First-principles data

We ran r2SCAN+rVV10 on the (100) surface of polar orthorhombic (Pmn21) HfO2 (with water at a chemical potential of -1.5 eV from a free molecule's energy at 0 K, lowest termination found) (remark: not checked against measurements) and found that its areal density of H2O is 5.1 H2O per nm².